Within transition-state theory on PBEsol with r2SCAN+rVV10's prefactor, a single Cu adatom on Ru(0001) with Zr in a quarter of its top layer (remark: not checked against measurements; the added element's arrangement is assumed) is found to have a site-to-site jump frequency per path along the easiest direction at 25 °C of 7.1 s⁻¹, a site-to-site jump frequency per path along the easiest direction at 100 °C of 1600 s⁻¹, a site-to-site jump frequency per path along the easiest direction at 250 °C of 810000 s⁻¹ and a site-to-site jump frequency per path along the easiest direction at 400 °C of 2.5e+07 s⁻¹.

a single Cu adatom on the Cu_0.75W_0.25 surface alloy on Cu(111) (alloyed in the top layer only) was studied in transition-state theory on PBEsol (remark: not checked against measurements; the added element's arrangement is assumed; only a scale, as the barrier is under 3 kT), where its site-to-site jump frequency per path along the easiest direction at 100 °C equals 1.2e+11 s⁻¹, its site-to-site jump frequency per path along the easiest direction at 250 °C equals 2.6e+11 s⁻¹ and its site-to-site jump frequency per path along the easiest direction at 400 °C equals 4.2e+11 s⁻¹.

an isolated W adatom on two pseudomorphic Nb layers grown on W(110) was studied in transition-state theory on RPBE with r2SCAN+rVV10's prefactor (remark: not checked against measurements; the added element's arrangement is assumed), where its site-to-site jump frequency per path along the easiest direction at 25 °C equals 1.2e+06 s⁻¹, its site-to-site jump frequency per path along the easiest direction at 100 °C equals 1.9e+07 s⁻¹, its site-to-site jump frequency per path along the easiest direction at 250 °C equals 4.8e+08 s⁻¹ and its site-to-site jump frequency per path along the easiest direction at 400 °C equals 2.8e+09 s⁻¹.

Within transition-state theory on rev-vdW-DF2, Ag adatom on bare TiN(111), Ti-terminated (remark: the same calculation in r2SCAN+rVV10 missed its lab check on barriers; the program warned about an electronic state; only a scale, as the barrier is under 3 kT) is found to have a site-to-site jump frequency per path along the easiest direction at 100 °C of 8.4e+10 s⁻¹, a site-to-site jump frequency per path along the easiest direction at 250 °C of 1.7e+11 s⁻¹ and a site-to-site jump frequency per path along the easiest direction at 400 °C of 2.6e+11 s⁻¹.

Within transition-state theory on r2SCAN+rVV10, Al/graphene (single adatom) (remark: this method missed its lab check on barriers; only a scale, as the barrier is under 3 kT) is found to have a site-to-site jump frequency per path along the easiest direction at 250 °C of 2.3e+11 s⁻¹ and a site-to-site jump frequency per path along the easiest direction at 400 °C of 3.8e+11 s⁻¹.

a single Ru adatom on Mo(110) with Sb in a quarter of its top layer was studied in transition-state theory on PBEsol with r2SCAN+rVV10's prefactor (remark: not checked against measurements; the adatom is partly embedded, or the surface buckles under it; the added element's arrangement is assumed), where its site-to-site jump frequency per path along the easiest direction at 25 °C equals 1.6e-06 s⁻¹, its site-to-site jump frequency per path along the easiest direction at 100 °C equals 0.0070 s⁻¹, its site-to-site jump frequency per path along the easiest direction at 250 °C equals 97 s⁻¹ and its site-to-site jump frequency per path along the easiest direction at 400 °C equals 19000 s⁻¹.

Within transition-state theory on PBEsol with r2SCAN+rVV10's prefactor, a lone Mo adatom on 1.5% biaxially compressed Ta(110) (remark: not checked against measurements) is found to have a site-to-site jump frequency per path along the easiest direction at 25 °C of 540 s⁻¹, a site-to-site jump frequency per path along the easiest direction at 100 °C of 48000 s⁻¹, a site-to-site jump frequency per path along the easiest direction at 250 °C of 8.2e+06 s⁻¹ and a site-to-site jump frequency per path along the easiest direction at 400 °C of 1.4e+08 s⁻¹.

Within transition-state theory on PBEsol with r2SCAN+rVV10's prefactor, Cu/Cu(1 ML)/Ir(111) with the overlayer pseudomorphic, single adatom (remark: not checked against measurements; the added element's arrangement is assumed) is found to have a site-to-site jump frequency per path along the easiest direction at 25 °C of 3.6e+10 s⁻¹ and a site-to-site jump frequency per path along the easiest direction at 100 °C of 8.3e+10 s⁻¹.

Within transition-state theory on rev-vdW-DF2 with r2SCAN+rVV10's prefactor, isolated Ag_ad on Cl:Si(100)-(2×1) (one Si–Cl bond per dimer atom) (remark: the same calculation in r2SCAN+rVV10 missed its lab check on barriers; only a scale, as the barrier is under 3 kT) is found to have a site-to-site jump frequency per path along the easiest direction at 400 °C of 6.2e+10 s⁻¹.

Within transition-state theory on rev-vdW-DF2 with r2SCAN+rVV10's prefactor, a single W adatom on bare NiSi(010), in the setting Pnma, whose b is the shortest axis (remark: the same calculation in r2SCAN+rVV10 missed its lab check on barriers; the thin slab distorts; the surface is metastable, as it has a lower form) is found to have a site-to-site jump frequency per path along the easiest direction at 25 °C of 4.9e-30 s⁻¹, a site-to-site jump frequency per path along the easiest direction at 100 °C of 1.4e-21 s⁻¹, a site-to-site jump frequency per path along the easiest direction at 250 °C of 6.3e-12 s⁻¹ and a site-to-site jump frequency per path along the easiest direction at 400 °C of 1.4e-06 s⁻¹.

Within transition-state theory on RPBE, an isolated Mo adatom on Co(0001) whose top layer contains Ge at a fraction of 1/4 (remark: not checked against measurements; functionals disagree on its spin; the added element's arrangement is assumed) is found to have a site-to-site jump frequency per path along the easiest direction at 25 °C of 39000 s⁻¹, a site-to-site jump frequency per path along the easiest direction at 100 °C of 1.4e+06 s⁻¹, a site-to-site jump frequency per path along the easiest direction at 250 °C of 8.5e+07 s⁻¹ and a site-to-site jump frequency per path along the easiest direction at 400 °C of 8.3e+08 s⁻¹.